formula & case & method & shortest B–Si bond length at the defect (64-site supercell, single k-point) [Å] \\
\hline
Si (silicon) & point defect B_i, charge +1, C3v symmetry & HSE06 at r2SCAN's lattice & 2.003 \\